{"formula": "dissociation of adsorbed HCOOH into adsorbed COOH and H on Rh(211) at an EtCp precoverage of 1.7 nm⁻²", "case": "lateral cell area: 1.78 nm²", "xc": "rev-vdW-DF2", "remark": "this method missed its lab check on clean surfaces' barriers; any barrier to entering the layer is left out", "energy of the activated complex relative to the reactant in the gas phase [eV]": -0.83}
{"formula": "amorphous In-Ga-Zn-O (In:Ga:Zn = 1:3:6)", "case": "H atom (neighbours Zn at 1.56 Å (which has 3 O), Zn at 1.75 Å (2 O); nearest O at 2.81 and 2.85 Å) at an O vacancy holding one H (charge 0; as H on metal; the missing O was bonded to 1 Ga and 3 Zn; nearest metals Zn at 1.5 Å, Zn at 1.9 Å, Zn at 2.3 Å, Ga at 2.5 Å and In at 3.6 Å)", "xc": "r2SCAN meta-GGA", "remark": "a learned potential made the glass; it may ionize in a larger cell; this form is never the stable one in HSE06", "N_s↑ − N_s↓ in the atom's PAW sphere [electrons]": 0.015}